Simulation summary

transition-state theory on RPBE//r2SCAN+rVV10 gives the etch step (*O)2Si(OH)2 + H2O(g) → (*O)Si(OH)3 + *OH (H2O breaking the Si-O back bond, with a neighbouring group of the surface as the proton's relay; once the site has reacted with 1 H2O) on amorphous SiO2 with 4.1 OH per nm² (at the Si that starts bonded to O at 1.62, O at 1.63, O at 1.63 and O at 1.64 Å, whose 1.64 Å bond breaks, 1.45 nm² cell) (remark: r2SCAN+rVV10 missed its lab check on barriers; one patch of a glass that a learned potential made; one site of one small amorphous model; the surface is metastable, as it has a lower form) a log10 of the rate of crossing the barrier in s⁻¹ (from the gas at 1 Torr, per free site, 250 °C) of -14.9, a log10 of the rate of crossing the barrier in s⁻¹ (from the gas at 1 Torr, per free site, 600 °C) of -7.8, a log10 of the rate constant of crossing the barrier in s⁻¹ (from the adsorbed state, 25 °C) of -22.2, a log10 of the rate constant of crossing the barrier in s⁻¹ (from the adsorbed state, 250 °C) of -7.0 and a log10 of the rate constant of crossing the barrier in s⁻¹ (from the adsorbed state, 600 °C) of 1.1. transition-state theory on HSE06-D3(BJ)//r2SCAN+rVV10 predicts that the etch step Cl2(g) → Cl (held as an anion, near the surface but with no covalent bond to it) + Cl (on the site's own Si and its neighbour Si), with the surface's Si-Si (the named bond) parted (the first reaction of Cl2 near the Si-Si dimer bond of (*Si)2(*SiCl)SiCl) on Si(100) 2×1 with both atoms of every dimer bearing one Cl (simulation cell with a 1.18 nm² cross-section parallel to the surface) (remark: r2SCAN+rVV10 missed its lab check on barriers; another bond may react more easily) has a log10 of the rate of crossing the barrier in s⁻¹ (from the gas at 1 Torr, per free site, 25 °C) of -8.3, a log10 of the rate of crossing the barrier in s⁻¹ (from the gas at 1 Torr, per free site, 250 °C) of -3.7, a log10 of the rate of crossing the barrier in s⁻¹ (from the gas at 1 Torr, per free site, 600 °C) of -1.1, a log10 of the rate constant of crossing the barrier in s⁻¹ (from the adsorbed state, 25 °C) of -1.7 and a log10 of the rate constant of crossing the barrier in s⁻¹ (from the adsorbed state, 250 °C) of 4.0.